{"formula": "AuLaO (101)", "sg": "P4/nmm, No. 129", "case": "slab thickness = 10.6 Å", "xc": "DFT-HSE06", "mean nearest-neighbour (NN) spacing [angstrom]": 2.519, "slab thickness between the outermost nuclei [angstrom]": 8.959, "shortest interatomic distance [angstrom]": 2.300}
{"formula": "Al₃Dy (111)", "sg": "Pm-3m, No. 221", "case": "slab thickness = 7.3 Å", "xc": "DFT-PBEsol", "mean nearest-neighbour (NN) spacing [angstrom]": 2.867, "slab thickness between the outermost nuclei [angstrom]": 5.033, "shortest interatomic distance [angstrom]": 2.792}
{"formula": "In₆Mg₅Sr (010)", "sg": "Cmmm, No. 65", "case": "slab thickness = 7.1 Å", "xc": "DFT-r2SCAN", "mean nearest-neighbour (NN) spacing [angstrom]": 3.161, "slab thickness between the outermost nuclei [angstrom]": 5.070, "shortest interatomic distance [angstrom]": 3.076}
{"formula": "BaMo₃Te₃ (0001)", "sg": "P6₃/m, No. 176", "case": "slab thickness = 4.6 Å", "xc": "DFT-r2SCAN", "mean nearest-neighbour (NN) spacing [angstrom]": 2.745, "slab thickness between the outermost nuclei [angstrom]": 2.736, "shortest interatomic distance [angstrom]": 2.462}
{"formula": "AlNb₅Sn₂ (101)", "sg": "I4/mcm, No. 140", "case": "slab thickness = 11.6 Å", "xc": "DFT-r2SCAN", "mean nearest-neighbour (NN) spacing [angstrom]": 2.733, "slab thickness between the outermost nuclei [angstrom]": 10.05, "shortest interatomic distance [angstrom]": 2.615}
{"formula": "AlO₄Sr₂ (001)", "sg": "I4/mmm, No. 139", "case": "slab thickness = 18.7 Å", "xc": "DFT-r2SCAN", "mean nearest-neighbour (NN) spacing [angstrom]": 2.090, "slab thickness between the outermost nuclei [angstrom]": 16.37, "shortest interatomic distance [angstrom]": 1.893}
{"formula": "InGa3", "sg": "I4/mmm", "case": "(100) surface, 8.1 Å film", "xc": "DFT-r2SCAN", "mean nearest-neighbour (NN) spacing [angstrom]": 2.863, "slab thickness between the outermost nuclei [angstrom]": 6.968, "shortest interatomic distance [angstrom]": 2.748}
{"formula": "ReS₄W", "sg": "P-1, No. 2", "case": "2D sheet, N = 2 layers", "xc": "r²SCAN+D3(BJ)", "mean nearest-neighbour (NN) spacing [angstrom]": 2.382, "out-of-plane distance between the outermost atoms [angstrom]": 9.728, "average interlayer spacing [angstrom]": 6.193}